Crystal & Symmetry & System & Method & Remark & Result \\
\hline
monoclinic Ni$_4$Pd$_3$Co$_2$ & C2/m, #12 & (001) facet, 16.5 Å film & r²SCAN & - & magnetic moment 0.90 μB/atom \\
Co4NiVS8 & R3m & neutral V-on-Co antisite (4-fold site), 28-atom cell, from the pure elements & PET-OMat-S (machine-learned potential) & - & formation energy -0.50 eV \\
SnHf$_2$S$_5$Se & - & neutral vacant Hf site (Va$_\text{Hf}$) (next to 6 S) in a sheet, 27-atom cell & MS-B86bl & doubtful & electron affinity 4.92 eV \\
rhombohedral Ni$_9$W$_4$ & R$\bar{3}$m, #166 & - & r²SCAN & - & density of states within about 0.4 eV of the Fermi level 1.099 states/eV per atom \\
tetragonal InRu$_3$Sc$_4$ & P4/mmm, #123 & neutral vacant In site (Va$_\text{In}$), 32-atom cell & r2SCAN+rVV10 & - & density of states within about 0.4 eV of the Fermi level 0.541 states/eV per atom \\
Ga2AlNP2 & P3m1 & In substituting for Al (next to 1 N), 16.7% In & N12-SX & - & calculated gap between filled and empty levels 0.162 eV \\
CuZnF5 & C2/c & Cl substituting for F (site 1 of 3), 1 in 20 & r2SCAN+D4 & not the ground state; doubtful: it includes the strain energy of another functional's geometry & substitution energy 2.13 eV \\
monoclinic Cu$_4$Au & C2/m, #12 & neutral vacant Cu site (Va$_\text{Cu}$), 30-atom cell, Au-rich & r2SCAN+D3(BJ) & - & formation energy 1.03 eV \\
hexagonal AuIr$_2$Y$_3$Mg$_3$ & P$\bar{6}$2m, #189 & (10$\bar{1}$0) facet, 19.1 Å film & v2-sregTM & - & work function 3.08 eV \\
Ta5Cu4Ge4 & I4/m & (101) surface, 6.9 Å film & r²SCAN & - & mean distance to the nearest neighbour 2.476 Å; distance between the film's outermost nuclei 5.542 Å; shortest distance between two atoms 2.296 Å \\
orthorhombic MnSbS$_2$Cl & Pnma, #62 & - & sX-LDA & not the ground state & largest spin moment on one atom 4.687 μB \\
PtTeCl2 & - & neutral Pt vacancy in a sheet, 32-atom cell & PBEsol & doubtful & electron affinity 5.51 eV \\
NbW3S6Se2 & P-6m2 & neutral Se-on-S antisite (site 1 of 3), 36-atom cell & HSE06 & - & density of states within about 0.4 eV of the Fermi level 0.172 states/eV per atom \\
Al12CoNi2 & C2/m & - & PBEsol & - & volume 15.1 Å³/atom \\
ScNi2 & Fd-3m & Zr substituting for Sc, 1 in 8 & r²SCAN & - & substitution energy 0.22 eV \\
Cd3 S1 Se1 Te1 & P6_3mc, hexagonal & - & PET-OMAD-S (machine-learned potential) & - & lowest optical phonon at the zone centre (negative if imaginary) 11.86 cm⁻¹ \\